{"compound": "Ga3NiPt4Y2", "space_group": "No. 21", "system": "Si replacing Ga (8-fold site), 1 out of 9", "method": "PBEsol", "energy of substitution [eV]": -0.27}
{"compound": "SnIn2ZnAs4", "space_group": "No. 121", "system": "Au replacing Zn, 1 out of 4", "method": "r²SCAN+SOC", "remark": "doubtful: it includes the strain energy of another functional's geometry", "energy of substitution [eV]": 1.29}
{"compound": "antiferrodistortive TiSrO3", "system": "N replacing O (6-fold site), 1 out of 24", "method": "HSE06", "remark": "doubtful: it includes the strain energy of another functional's geometry", "energy of substitution [eV]": 5.58}
{"compound": "4H(b)-TaSe2", "system": "N replacing Se (site 1 of 2), 1 out of 24", "method": "r2SCAN", "remark": "doubtful: it includes the strain energy of another functional's geometry", "energy of substitution [eV]": 0.08}
{"compound": "PH4I", "space_group": "No. 129", "system": "Mo replacing P, 1 out of 8", "method": "SCAN+rVV10", "remark": "doubtful: it includes the strain energy of another functional's geometry", "energy of substitution [eV]": 4.19}
{"compound": "Mg2SeI2", "system": "S replacing Se in a sheet, 1 out of 7", "method": "PBEsol", "energy of substitution [eV]": -0.24}
{"compound": "ordered Ba0.25Sr0.75TiO3", "space_group": "No. 123", "system": "Ca replacing Sr (site 1 of 2), 1 out of 6", "method": "r2SCAN", "energy of substitution [eV]": 0.41}
{"compound": "stannite HgCu2GeTe4", "space_group": "No. 121", "system": "Tl replacing Hg, 1 out of 4", "method": "r2SCAN", "energy of substitution [eV]": 0.32}